r2SCAN-L gives TiTaC2 (I41/amd) a density of states within about 0.4 eV of the Fermi level of 0.283 states/eV per atom.
optB86b-vdW+SOC gives zinc(II) sulfide (ZnS) (Cm) a computed widest gap near the Fermi level of 2.028 eV and a computed gap between filled and empty levels of 2.028 eV. In the lab, ZnS (phase not stated) shows a band gap of 3.54 eV (300 K, direct).
DFT (PBEsol) predicts that CaCrF6 (R-3) has a density of states within about 0.4 eV of the Fermi level of 0.513 states/eV per atom, a spin polarisation near the Fermi level of 100 % and a largest spin moment on one atom of 1.688 μB.
BLYP gives a neutral Cd-site vacancy (site 1 of 2) in YCd2BiO6 (R3) (40-atom cell) a net spin moment of the cell of 2 μB and a largest spin moment on one atom of 0.172 μB.